Calculated properties

elementary step AlCl2I* → AlClI* + Cl* at the Al/Rh-terminated (110) surface of RhAl | harmonic transition-state theory on r²SCAN+rVV10//rev-vdW-DF2 (remark: the same calculation in rev-vdW-DF2 missed its lab check on barriers; a pose with a barely broken bond is lower; the saddle has no imaginary mode on a rigid slab) | log10(k_1/s⁻¹), forward step, T = 200 °C: 12.4 | log10(k_1/s⁻¹), forward step, T = 300 °C: 12.4 | log10(k_1/s⁻¹), forward step, T = 400 °C: 12.4 | base-10 logarithm of the per-site reverse rate constant in s⁻¹ at 300 °C and unit coverages: 12.4
A15 Mo3Al (Pm-3n), (110) top surface, current in that plane and perpendicular to [001], single crystal with fully diffuse surfaces | r²SCAN + a Boltzmann size-effect model (remark: not checked against measurements; its bulk resistivity comes from a calculation that missed its lab check) | resistivity at 295 K for a film thickness of 5 nm: 27.4 μΩ·cm | resistivity at 295 K for a film thickness of 10 nm: 24.4 μΩ·cm | resistivity at 295 K for a film thickness of 20 nm: 22.8 μΩ·cm
Ge, silicon on a lattice site (Si_Ge), uncharged defects, concentration 1×10^20 cm^-3 | r²SCAN + T-matrix and Boltzmann transport (remark: this method missed its lab check) | lattice thermal conductivity (T = 300 K, boundary mean free path Λ_b = 20 nm): 7.94 W m⁻¹ K⁻¹ | lattice thermal conductivity (T = 300 K, boundary mean free path Λ_b = 100 nm): 17.2 W m⁻¹ K⁻¹ | lattice thermal conductivity (T = 300 K, boundary mean free path Λ_b = 1000 nm): 31.9 W m⁻¹ K⁻¹
rhombohedral YOF (R-3m, #166), substitutional titanium impurity at the yttrium site (Ti_Y) | r2SCAN meta-GGA | QTAIM charge of the Ti atom with the defect in the +1 charge state: 2.27 e | QTAIM charge of the Ti atom with the defect in the 0 charge state: 2.00 e | QTAIM charge of the Ti atom with the defect in the -1 charge state: 1.61 e
monoclinic HfO2 (P2_1/c, #14), substitutional gold impurity at the hafnium site (Au_Hf), global-minimum configuration found for each charge state | HSEsol (remark: the supercell may bias an open shell's anisotropy; not checked against measurements) | min eig(P_ij), elastic dipole tensor, q = +2, E_F − E_VBM = 0 (positive for expansion): -10.5 eV | intermediate principal double-force moment of the defect (elastic dipole, positive = expansive), charge +2, Fermi level at the top of the valence band: 3.0 eV | P_max(q = +2, E_F = E_VBM), largest eigenvalue of the elastic dipole tensor (positive = expansion): 3.7 eV
amorphous Al2O3 with 7.2 OH per nm², reaction MoO2Br2 → MoO2Br* + Br*, 1.11 nm² cell, gas at 10 Pa | transition-state theory on r²SCAN+rVV10 (remark: this method missed its lab check on sticking probabilities; includes a surface proton's move; one patch of a glass that a learned potential made; other bonds change too; the slab has a lower form; with estimated vibrations) | log10 of the prefactor of the reaction from the adsorbed state in s⁻¹ at 250 °C: 13.3 | log10 k_fwd (k_fwd in s⁻¹, adsorbed reactant) at 250 °C: 1.9
gas-phase reaction Rh(EtCp)(cod) → Rh(CH3)(cod) + cyclo[C(CH2)CHCHCHCH], cod: 1,5-cyclooctadiene | transition-state theory on r²SCAN-D4//PBE0-D3(BJ) with Lindemann falloff (remark: the same calculation in ωB97M-V missed its lab check on main-group rates; the saddle lies below the separated products; a bond opens before this saddle, over an unknown barrier) | upper bound on the rate constant as log10(k/s⁻¹), 300 °C, 100 Pa N2: -10.3
AlN (wurtzite), Zn content 8.33% and Hf content 8.33% of cation sites, (0001) film, +2% biaxial strain, one Al40Zn4Hf4N48 SQS | r²SCAN+rVV10 | effective coordination number (ECN) of Al: 4.0 | average length of bonds to Al: 1.911 angstrom | effective coordination number (ECN) of Zn: 3.9 | average length of bonds to Zn: 2.058 angstrom | effective coordination number (ECN) of Hf: 4.1 | average length of bonds to Hf: 2.055 angstrom
Si(100)-(2×1), with one NH2 and one H on each dimer, and every NH2 on the same side of the row, band of the rock of NH2 bonded to Hf and Si (one mode per cell) at the reacting site after the step N-H* + HfCl4 → N-HfCl3* + HCl, 1.2 nm² cell | DFT (PBEsol) (remark: the product may have lower forms) | vibrational frequency in the harmonic approximation: 543 1/cm
Ru (P63/mmc), under a constant hydrostatic tension of 2 GPa, in tension along [0001], other stresses relaxed, stress and strain counted from the hydrostatic state | r2SCAN meta-GGA | ΔV/V_0 at 1% tensile strain: 0.5 % | ΔV/V_0 at 2.5% tensile strain: 1.4 % | ΔV/V_0 at 5% tensile strain: 3.0 %
substitutional Ti on the Al site at the metastable variant of the Σ5 (310)[001] symmetric tilt grain boundary in θ-CuAl2, Γ = 1/0.91 atoms/nm² | RPBE (remark: not checked against measurements) | effect of solute on work of separation, per solute atom, Rice-Wang (positive = cohesion-enhancing, negative = embrittling), ground-state solute site on either fracture surface: 0.69 eV
α-cristobalite SiO2(101) slab bearing 4.9 single silanols (≡Si-OH) per square nanometer of surface, band of the O-H stretch of hydrogen-bonded OH bonded to Si (the higher in wavenumber of 2 such; one mode per cell) at the reacting site after the step O-H* + SiMe2(NMe2)2 → O-SiMe(NMe2)2* + CH4, A_cell = 1.6 nm² | rev-vdW-DF2 (remark: not checked against measurements; the product may have lower forms) | infrared intensity I_⊥ (per cell, field perpendicular to the surface plane): 0.6 km/mol
gas-phase reaction MoOF4 + SiF(OH)(OSiH3)2 → Mo(OSiF(OSiH3)2)(OH)F4, second reactant: a molecular model of a silanol beside a fluoride; surface modeled: silica | ωB97X-D3(BJ) | Mo Hirshfeld charge (first reactant): 1.13 e | d(H–O) of the reacting bond in the second reactant: 0.96 angstrom | Mayer bond order of the second reactant's reacting hydrogen–oxygen bond: 0.93
cubic Ta (Im-3m, #229), freestanding 1.82-nm-thick (100)-oriented thin film, 11 monolayers | RPBE on rescaled r²SCAN geometries (remark: not checked against measurements) | energy per atom relative to the bulk crystal at 0 K: 0.295 eV per atom | excess energy per unit nominal surface area at 0 K: 2.33 J/m2
hexagonal TaSi2 (P6_422, #181), (10-10) surface plane, outer planes as cut: Si/Ta2/Si/Si2 at depths of 0.0/0.8/1.5/2.2 Å | RPBE//rev-vdW-DF2 (remark: not checked against measurements) | work function: 4.3 eV [measured: TaSi2 (P6222): work function = 4.71 eV (298 K)]
the second transition state in the aqueous cleavage of the Si-O bond of SiF3-OGe(OH)3 (a cluster model of SiGe's oxide) by HF, 3 further explicit waters, etchant at 1 mol/L, associative path; at this point: Si-O forms and H transfer | B3LYP-D4/C-PCM | r(Si–O_leaving): 1.711 angstrom | magnitude of the imaginary vibrational frequency: 73 1/cm | bond-forming Si–O distance: 2.858 angstrom | bond angle between the attacking and departing groups: 75 degrees
otherwise clean Si(001)-2×1, reaction CH3* + H* → CH4(g) (recombinative desorption) at the two atoms of one dimer (Ge-CH3 and Ge-H), 2.36 nm² cell | r²SCAN+rVV10 (remark: this method missed its lab check on barriers; a higher saddle may lie on the way; other bonds change too; the surface rearranged as it relaxed) | activation barrier: 2.23 eV | energy barrier of the reverse surface reaction, from adsorbed products: 1.44 eV
orthorhombic HfSb (Cmcm, #63), relaxed using the r2SCAN functional, a the shortest axis and c the longest | HSE06 hybrid DFT | G/A (ballistic) across (111): 0.272 ×10¹⁵ S/m²
gas-phase dissociation Hdmae → (CH3)2NCHCH2OH + H, parent molecule: 2-dimethylaminoethanol | B2GP-PLYP-D3(BJ)//ωB97X-D3(BJ) (remark: not checked against measurements) | BDE(0 K): 3.80 eV
interstitial H at the coincidence interface of B20 CoSi(001) with Ti-terminated TiN(111), solute coverage 1 atom per 1.15 nm², 6:15 coincidence cell, 0° rotation, TiN strained 1.5% and -2.4% | r2SCAN meta-GGA (remark: this method missed its lab check; an idealized interface, with no sites tried inside the TiN; the host has moments that may be an artifact; the interface was relaxed in a higher electronic state; the conductor would break within itself first) | Rice-Wang change in work of separation per solute atom, solute on the CoSi fracture surface (negative if embrittling): -0.22 eV | change in work of separation per unit area, solute on the CoSi fracture surface: -0.03 J/m2
gas-phase dissociation TaMeCl2 → TaCl2 + CH3 | ωB97M-V//ωB97X-D3(BJ) (remark: not checked against measurements; a ground state's spin is unsure) | BDE(0 K): 3.11 eV
a-SiO_x with x = 1.5 (simulation cell: Si44O66), reaction Si-O + H2O → Si-OH + H-O of one molecule with one Si-O bond, one Si–O–Si linkage of 121° picked for low TS energy, reacting bond 1.65 Å, with 3 O and 1 Si on the attacked Si and 2 Si on the leaving O | r²SCAN+rVV10 (remark: not checked against measurements; the glass is a bond-switching model) | reactant complex energy with respect to the isolated molecule and the empty glass: -0.55 eV
elementary step cyclo[CH(SiI3)CHCHCHCH]* → C5H5* + SiI3* on TiSi(210) (Si termination, cell axes b < c < a) | RPBE//rev-vdW-DF2 (remark: close to its periodic image, so may depend on the cell's size) | E_TS − E_IS, with the adsorbed reactant as initial state: 1.00 eV | E_TS − E(gas-phase reactant): 0.67 eV
beta-Si3N4, substitutional arsenic impurity at the silicon site (As_Si), global-minimum configuration found for each charge state | r2SCAN meta-GGA (remark: not checked against measurements) | relaxation volume at charge -3, Fermi level at the top of the valence band: 9.7 Å³ | relaxation volume in charge state -3 with the Fermi level at the conduction band minimum: 2.8 Å³ | ∂E^f/∂ε_biax, (001) plane, tensile ε > 0, q = -3, E_F = VBM: -248 meV/% | strain derivative of the defect formation energy for uniaxial stress along [100] (tensile strain positive), charge state -3, E_F at the VBM, minimum over defect orientations: -143 meV/% | strain coefficient of the formation energy (tension positive) for uniaxial loading along [100] with free lateral relaxation, most positive over orientations, charge -3, Fermi level at E_V: -24 meV/%